Calculated properties

Q: What does r²SCAN give for In2AlN2As in Cm?
A: The atomic volume is 18 Å³ per atom.